DFT results

La₄₇MgNi₁₅N (No. 8) was studied in DFT (r2SCAN), where its volumetric mass density equals 6.39 g/cm³, its E_hull (compound itself excluded from the hull) equals 26 meV/atom, its cohesion energy equals 4.27 eV per atom and its DOS at the Fermi level equals 1.01 per eV per atom.
Ag on Cd's site in LiMg2CdAlS5 (C2) was studied in r2SCAN+rVV10, against HSE06's band edges, where its energy of the defect's acceptor level (E_VBM = 0) equals 1.69 eV, its acceptor-related photoluminescence band maximum ħω_max equals 2.08 eV and its classical carrier capture barrier ΔEb equals 2.71 eV.
Within DD-RSH-CAM with spin-orbit coupling, Sc₂SeSCl₂ (No. 13) is found to have a computed DD-RSH-CAM direct–fundamental gap difference Eg,dir − Eg of 0.05 eV.
Within DFT (r2SCAN), the (102) surface of Mn4Sn3 (Pnma) is found to have a surface energy σ of 1.03 J m⁻².